First-principles data

crystal, space group, theory, bulk modulus [GPa]
Ca₄Te₃S, R3m, r2SCAN meta-GGA, 29